Computed values

Q: What does HSE06 give for InLi2Na3O4 in C2?
A: The highest zone-centre vibration of the computed cell is 566.1 cm⁻¹.

Q: What does PBEsol give for Cd2SSe3TeZn3 in Cm (at the lattice parameters of Mg2Zn3Se3TeS)?
A: The calculated band gap is 0.52 eV.

Task: estimate the SCAN+rVV10 result for Sb3Sc4Se in Pm-3m.
Answer: formation energy -1.23 eV per atom

Q: What does LDA give for Br5Cs4Tl in I4?
A: The elastic constant C33 is 46.33 GPa, the elastic constant C44 is 3.64 GPa, the Poisson's ratio (Hill average) is 0.329, the longitudinal speed of sound in a polycrystal is 2.654 km/s, the transverse speed of sound in a polycrystal is 1.340 km/s and the elastic Debye temperature is 130.7 K.

Q: What does PBEsol give for AlHf4N2Te in P-6m2?
A: The bulk modulus is 160 GPa.

Q: What does DD-RSH-CAM give for AgCNS in Pnnm (under biaxial strain of +1.5% in the (001) plane)?
A: The calculated smallest direct gap is 4.955 eV.

Q: What does MACE-MPA-0 (machine-learned potential) give for AlOPSe2Te in P1?
A: The transverse speed of sound in a polycrystal is 1.943 km/s and the elastic Debye temperature is 214.1 K.

Task: estimate the r2SCAN result for HgIn4SeTe2 in P2/m (at a pressure of 4 GPa).
Answer: longest distance from Se to its first shell of neighbours 2.905 Å and change in volume -7.627 %

Q: What does HSE06 give for Ag2InMnO4 in C2/m?
A: The volume is 13.6 Å³ per atom.

Task: estimate the PET-MAD-S 1.6 (machine-learned potential) result for CuAsS2 in Pnma.
Answer: lowest optical phonon at the zone centre (negative if imaginary) 30.14 cm⁻¹, mean lattice thermal conductivity at 300 K 2.830 W/(m K) and mean lattice thermal conductivity at 300 K with a single isotope of each element 2.837 W/(m K)

Task: estimate the r2SCAN result for Co2GeZn in Cmmm.
Answer: density of states within about 0.4 eV of the Fermi level 0.574 states/eV per atom and highest zone-centre vibration of the computed cell 282.4 cm⁻¹

Task: estimate the HSE06 result for NaYPoTe in R-3m.
Answer: calculated band gap 1.56 eV

Q: What does r2SCAN give for In4S2SeTe3 in P1 (under biaxial strain of +2% in the (010) plane) (remark: without LO-TO splitting)?
A: The highest zone-center phonon is 336 cm⁻¹.

Task: estimate the LDA result for CaRhZn5 in P4/mmm.
Answer: volume 17.0 Å³ per atom

Q: What does PET-OMAD-S (machine-learned potential) give for Ir3Te8 in R-3?
A: The volume is 24.1 Å³ per atom.

Q: What does PET-OMat-S (machine-learned potential) give for Co3In2B2 in Cmmm?
A: The bulk modulus is 149 GPa.

Q: What does AM05 give for CaINSr in R-3m?
A: The electron effective mass is 0.52 electron masses.

Q: What does r2SCAN give for A15 Mo3Al in Pm-3n?
A: The lattice constant a is 4.945 Å, the density is 8.645 g/cm³ and the mean distance to the nearest neighbour is 2.546 Å.
Experimentally, it has a = 4.95 Å (A15) and a density of 8.619 g/cm³ (X-ray).

Q: What does PBEsol give for Cu2Mo in I4/mmm (at the lattice parameters of NbCu2)?
A: The phonon-limited resistivity at 300 K is 14.6 μΩ cm.

Task: estimate the MACE-MPA-0 (machine-learned potential) result for AgAlMo2Ru4 in R-3m.
Answer: volume 14.7 Å³ per atom

Q: What does r2SCAN give for Au4HfMn in C2/m?
A: The magnetic moment is 0.74 μB per atom.

Task: estimate the r2SCAN result for CCl2In2 in P-3m1.
Answer: density 5.122 g/cm³, mean distance to the nearest neighbour 2.507 Å, lattice constant a 3.553 Å, lattice constant c 9.269 Å and mean distance from the Cl site to its 7 nearest neighbours 3.188 Å

Q: What does r2SCAN-L give for CaCuRuSi2 in I-4m2?
A: The density of states within about 0.2 eV of the Fermi level is 0.558 states/eV per atom.

Task: estimate the HISS result for Pb2TeBr2 in R-3m.
Answer: calculated band gap 2.40 eV